Calculated properties

strained cells' stresses (r²SCAN) run on La3Au3Sb4 in I-43d, #220, temperature: 300, bands: hse06, carriers: electrons, doping: 19 finished: longitudinal modulus used as AMSET input = 133 GPa
HSEsol run on Mg3Te2Se in Cc, #9 finished: volume per atom = 30.5 Å³/atom
r²SCAN's bands fitted to HSE06's (with spin-orbit coupling) run on HgZnSnTe4 in I-4, #82, temperature: 600, bands: hse06, carriers: electrons, doping: 19 finished: input bandgap (HSE06+SOC) = 0.92 eV
PBE0 run on Ca2SiO3(CN2) in P-62m, #189 finished: E_form = -2.13 eV per atom
r2SCAN run on Ni11GaGe4Si2O24 in P-3m1, #164 finished: K0 = 209 GPa
PBEsol run on D019 Ti3In in P63/mmc, (0001) surface finished: surface energy = 1.90 J/m2
r2SCAN run on YPS in Pnma, #62 finished: lattice contribution to the thermal conductivity along a at 300 K (Boltzmann transport, r2SCAN functional) = 7.04 W m⁻¹ K⁻¹, r2SCAN lattice thermal conductivity κL in the b direction at 300 K from the phonon Boltzmann equation = 8.73 W m⁻¹ K⁻¹, c-axis κ_lat at 300 K from first-principles Boltzmann transport (r²SCAN) = 3.63 W m⁻¹ K⁻¹, MFP below which phonons contribute 50% of κ_lat at 300 K (r²SCAN, BTE) = 26.1 nm, isotopically pure average lattice thermal conductivity at 300 K (r2SCAN, BTE) = 6.50 W m⁻¹ K⁻¹, 4-phonon to total scattering rate ratio for heat-carrying modes (phonon BTE, r2SCAN, 300 K) = 4.8 %
HSE06, of the electrons alone, at long wavelengths run on GeSiB2As4O13 in P21, #4 finished: RI = 1.585, optical birefringence = 0.139
rev-vdW-DF2 run on (NO2)SbF6 in Cmmm, #65 finished: total magnetic moment per atom = 0.00 μB per atom
PBEsol run on MnRhTe in F-43m, #216 finished: ρph(300 K) along the most conductive axis = 42.81 μΩ-cm, mean current spin polarization ⟨P⟩ (e-ph scattering only) = 100 %, unsigned mean current spin polarisation with phonon scattering alone = 100 %, phonon-limited current spin polarization P, maximized over direction = 100 %
HSE06 run on MoBO3 in P63/m, #176 finished: largest atomic magnetic moment = 1.62 μB, magnetic polarization J = 0.00 T
Boltzmann equation in r²SCAN+U run on MnSc2GeO6 in R3, temperature: 300 (remark: without scattering by spins) finished: average lattice thermal conductivity at 300 K from the Boltzmann transport equation with r2SCAN+U = 8.60 W m⁻¹ K⁻¹, lattice thermal conductivity κl along the lowest-conductivity direction, calculated with r²SCAN+U at 300 K = 7.50 W m⁻¹ K⁻¹, κ_lat anisotropy ratio (max/min) at 300 K from BTE calculations using r2SCAN with a Hubbard U correction = 1.23
r2SCAN run on LaNiRuP2 in I-4m2, (001) surface finished: surface energy = 1.12 J/m2
r²SCAN, with independent particles run on ReOs3 in P63/mmc, #194 finished: imaginary part of the film's refractive index at 193 nm = 3.13, 193 nm refractive index (RI) of the film = 1.28
r²SCAN+rVV10 run on Pb3SbTe2 in P-3m1 finished: plasma frequency ωp along a = 4.30 eV, b-axis plasma frequency = 4.30 eV, ωp,c = 3.78 eV, maximum directional plasma frequency ωp,max = 4.30 eV
Boltzmann equation in the hybrid HSE06 run on defect chalcopyrite ZnGa2S4, temperature: 300 finished: average lattice thermal conductivity at 300 K (HSE06) = 15.7 W m⁻¹ K⁻¹, lowest principal lattice thermal conductivity (LTC) at 300 K from an HSE06 phonon BTE calculation = 13.90 W m⁻¹ K⁻¹, ratio of κL along the most conductive direction to that along the least conductive at 300 K (Boltzmann transport, HSE06) = 1.39, average phonon linewidth as a percentage of frequency at 300 K from a BTE calculation at the HSE06 level = 0.87 %, relative coherence contribution to the lattice thermal conductivity at 300 K (BTE, HSE06) = 0.43 %
HSE06 run on Li2AuAlAs2 in I-42d, #122 finished: signed distance to the hull of all other phases (positive above) = 37 meV atom⁻¹
r²SCAN+U run on ZnNiPt2O4 in F222 finished: total magnetic moment per atom = 0.00 μB per atom
r2SCAN run on Li2Ni5TiO8 in Immm, #71, (001)-oriented surface finished: surface energy = 1.03 J/m2
r2SCAN run on LiGeS in P-3m1, #164 finished: volume per atom = 20.2 Å³/atom
r2SCAN run on Ag2AuRhS4 in Pbam, #55, (210)-oriented surface finished: surface energy = 0.59 J/m2
r²SCAN+rVV10 run on Rb3As9P2 in Pbcn, #60 finished: elastic shear modulus = 5 GPa, E = 13 GPa
r2SCAN run on LiMgO in P-3m1 finished: D_calc = 1.86 g/cc, signed distance to the hull of all other phases (positive above) = 195 meV atom⁻¹, atomisation energy per atom = 3.84 eV per atom, density of states at the Fermi energy = 0.13 per eV per atom
HSEsol run on Al2CTe in Pna21, #33 finished: calculated minimum direct energy gap = 2.18 eV, D_calc = 4.40 g/cc, signed distance to the hull of all other phases (positive above) = 48 meV atom⁻¹